DFT results

adsorbed CF$_2$ on Ge(110):H with every surface Ge site bearing one H, molecularly adsorbed at 0.74 per nm²
functional: r2SCAN+rVV10
remark: not checked against measurements; at best metastable, as a reacted form is lower in r2SCAN+rVV10
adsorption energy E$_{ads}$ (negative = exothermic): -0.32 eV

SiH$_2$Cl$_2$* on Si-terminated C54-TiSi$_2$(111) precovered by I* at 5.9 nm⁻², surface cell area 1.36 nm²
functional: RPBE//rev-vdW-DF2
remark: the same calculation in rev-vdW-DF2 missed its lab check on clean surfaces; the surface itself rearranges; the layer rearranges into a lower form than its reference
E$_{ads}$ (negative if bound): 0.23 eV

CO adsorbed on bare tetragonal SrTiO3(001), SrO-ended, coverage 0.83 per nm², intact
functional: RPBE-D3//r2SCAN+rVV10
remark: the real surface's reconstruction is left out; a bond of the surface opens
adsorption energy E$_{ads}$ (negative = exothermic): -0.89 eV

Ru(Me-amd)2(CO)2 adsorbed on Al-terminated RuAl(100) precovered with 13.6 H per nm², 1.61 nm² cell, Me-amd: N,N'-dimethylacetamidinate
functional: r2SCAN+rVV10//rev-vdW-DF2
remark: the same calculation in rev-vdW-DF2 missed its lab check on clean surfaces
E$_{ads}$ (negative if bound): -3.74 eV
ΔE$_{ads}$ relative to the clean surface (positive = weaker adsorption): -1.50 eV